{"compound": "CuPd5P2As2", "space_group": "Fmm2", "method": "DFT (PBEsol)", "Pd–neighbour distance averaged over the 6 closest atoms [angstrom]": 2.546}